Within r2SCAN+rVV10, a freestanding (010)-oriented antipolar Pbca Hf0.5Zr0.5O2 thin film with a thickness of 4 cation layers (indices defined for lattice constants 10.0, 5.2, 5.1 Å, hafnium and zirconium occupying alternate planes, nothing adsorbed) (remark: not checked against measurements) is found to have a surface stress along the cell's 5.06 Å edge (positive if tensile) of -2.29 N/m, a surface stress perpendicular to the cell's 5.06 Å edge (positive if tensile) of -4.52 N/m and a magnitude of the shear surface stress along the cell's 5.06 Å edge of 0.00 N/m.

Within r2SCAN+rVV10, a freestanding (100)-oriented ZrO2 thin film 6 cation layers thick, cut from the ferroelectric orthorhombic Pca2_1 phase (polar axis: c, surface substitution: one O by 2 F, substitutions per face: 1, cell area: 26 Å²) (remark: not checked against measurements) is found to have a surface stress along the cell's 5.06 Å edge (positive if tensile) of -0.03 N/m, a surface stress perpendicular to the cell's 5.06 Å edge (positive if tensile) of -0.56 N/m and a magnitude of the shear surface stress along the cell's 5.06 Å edge of 1.61 N/m.